First-principles data

Formula & Space group & Method & Result \\
\hline
C24H28B2N16O2Sr & P-1 & r2SCAN+SOC & spin splitting of the valence band 0.00 meV; linear-in-k valence-band spin-splitting parameter 0.00 eV Å; energy separation of the spin-split conduction bands 0.00 meV; conduction-band spin-splitting coefficient α 0.00 eV Å \\
NaTaSb2O8 & Cmmm & r2SCAN+SOC & spin splitting of the valence band 0.00 meV; linear-in-k valence-band spin-splitting parameter 0.00 eV Å; energy separation of the spin-split conduction bands 0.00 meV; conduction-band spin-splitting coefficient α 0.00 eV Å \\
Rb2SiP4O13 & P-1 & r2SCAN+SOC & spin splitting of the valence band 0.00 meV; linear-in-k valence-band spin-splitting parameter 0.00 eV Å; energy separation of the spin-split conduction bands 0.00 meV; conduction-band spin-splitting coefficient α 0.00 eV Å \\
Ga4CdP4S & R3m & r2SCAN+SOC & spin splitting of the valence band 0.00 meV; energy separation of the spin-split conduction bands 0.00 meV \\